Calculated properties

Mg₂Sn₃Se₈ in P3̄m1 was studied in r2SCAN+rVV10, where its formation enthalpy equals -0.70 eV per atom.
Within r2SCAN, with faces that a learned potential relaxed and DFT didn't, Hf₂MnHg₂ in I4/mmm is found to have a formation energy of a 5 nm nanoparticle from MLIP-relaxed slabs (no DFT relaxation) of 0.186 eV per atom.
The (112̄0) face of Ag₅Al in P6̄2m was studied in r²SCAN, where its surface energy γ equals 0.96 J m-2.
Within r²SCAN, Sc2Ni in Fd-3m is found to have a K0 of 90 GPa.
Tl₂YScTe₄ in R3̄m was studied in r2SCAN+rVV10, where its volume equals 32.6 A^3/atom.
Within r²SCAN, Pd₃AlH in P4/mbm is found to have a mass density of 9.49 g/cm^3, a decomposition energy ΔEd (compound minus competing phases) of -9 meV/atom, an E_coh of 4.20 eV per atom and a total DOS at the Fermi energy of 0.12 per eV per atom.
Experiment gives MnV2O6 (C2/m) a formation enthalpy of -477.9 kcal/mol (powder, 298.15 K, from the elements, solution calorimetry). monoclinic MnV₂O₆ was studied in r2SCAN+U, where its formation enthalpy equals -2.33 eV per atom.
Y₂Cd₂(OH)₆Cl₃F in P2₁/m was studied in HSE06+D3, where its volume equals 12.5 A^3/atom.